polar Pca2₁ phase of HfO<sub>2</sub> with 3.12 cat.% Mg and compensating vacancies on 1.56% of O sites, (001) film, in-plane biaxial strain +2%, a single quasi-random Hf<sub>31</sub>MgO<sub>63</sub> configuration, best (lowest) unconstrained path found for reversing P in 32 f.u. by GGA-PBEsol (remark: not checked against measurements; the path passes a structure below both polar states; its saddle is one of uniform reversal) → ferroelectric switching barrier 16.1 meV per formula unit
polar Pca2₁ phase of ZrO<sub>2</sub> with 6.25 cat.% Er and compensating vacancies on 1.56% of O sites, (001) film, 0% biaxial strain, Zr<sub>30</sub>Er<sub>2</sub>O<sub>63</sub> SQS cell, homogeneous polarization switching via the tetragonal phase by r2SCAN+rVV10 (remark: not checked against measurements) → ferroelectric switching barrier 31.6 meV per formula unit, end-point energy difference of the switching path (final minus initial) at fixed dopant arrangement 12.6 meV per formula unit, switched charge density along c divided by two (P<sub>s</sub>) 48.3 μC/cm2